{"formula": "PtPdSi", "sg": "P4/nmm", "xc": "PET-OMAD-S (machine-learned potential)", "formation enthalpy [eV atom⁻¹]": -0.70}